r²SCAN+D4 gives ordered AgIn0.5Al0.5Se0.5S1.5 in #1 a reciprocal of the direction-averaged inverse hole effective mass of 0.615 m_0.

r²SCAN+D3(BJ) gives Sb2SO6 in #15 (remark: doubtful) a reciprocal of the direction-averaged inverse hole effective mass of 1.180 m_0.

LDA predicts that C2BrNO in #2 (remark: doubtful) has a reciprocal of the direction-averaged inverse hole effective mass of 3.247 m_0.

TASK gives ZrLi2Na2O4 in #12 (remark: doubtful) a reciprocal of the direction-averaged inverse hole effective mass of 1.668 m_0.

PBEsol predicts that CsCu2VS4 in Ama2 has a reciprocal of the direction-averaged inverse hole effective mass of 1.320 m_0, a Voigt–Reuss–Hill shear modulus of 11.96 GPa, a Hill-averaged Young's modulus of 30.89 GPa, an ω_max(Γ) of the simulation cell of 481.4 cm-1, a ν (Hill average) of 0.291 and a longitudinal wave speed c_L in a polycrystal of 3.211 km s⁻¹.

r²SCAN+rVV10 predicts that Al2CO in #122 has a reciprocal of the direction-averaged inverse hole effective mass of 1.301 m_0.

r2SCAN predicts that LaRbSTe in #160 has a reciprocal of the direction-averaged inverse hole effective mass of 0.667 m_0.

r2SCAN gives MgLuPO in #166 a reciprocal of the direction-averaged inverse hole effective mass of 0.616 m_0.

r²SCAN+D3(BJ)-ATM predicts that ordered CdS0.25Se0.25Te0.5 in #121 has a reciprocal of the direction-averaged inverse hole effective mass of 0.236 m_0.

PBEsol predicts that Zn2Hg2BeS5 in #160 has a reciprocal of the direction-averaged inverse hole effective mass of 0.322 m_0, a Voigt–Reuss–Hill shear modulus of 25.73 GPa, a Hill-averaged Young's modulus of 68.79 GPa, a second-order elastic constant C11 of 95.19 GPa and a second-order elastic constant C12 of 50.81 GPa.

PBEsol predicts that BeKAs in #187 has a reciprocal of the direction-averaged inverse hole effective mass of 0.370 m_0, a Voigt–Reuss–Hill shear modulus of 31.51 GPa, a Hill-averaged Young's modulus of 75.63 GPa, a second-order elastic constant C11 of 124.6 GPa and a second-order elastic constant C12 of 29.23 GPa.

MS2 gives LiGeP in #156 a reciprocal of the direction-averaged inverse hole effective mass of 0.552 m_0.

LDA predicts that K2TeBr4 in #139 has a reciprocal of the direction-averaged inverse hole effective mass of 2.500 m_0, a Voigt–Reuss–Hill shear modulus of 8.36 GPa, a Hill-averaged Young's modulus of 21.41 GPa, a second-order elastic constant C11 of 40.98 GPa and a second-order elastic constant C12 of 11.67 GPa.

r2SCAN predicts that SnSc2ZnN4 in #82 (remark: doubtful) has a reciprocal of the direction-averaged inverse hole effective mass of 2.284 m_0.

PBEsol gives B4NP2As in #8 (remark: doubtful: the gap is so narrow that the bands may be inverted) a reciprocal of the direction-averaged inverse hole effective mass of 0.275 m_0.

WC gives ZnPtTaLi in #216 a reciprocal of the direction-averaged inverse hole effective mass of 0.327 m_0.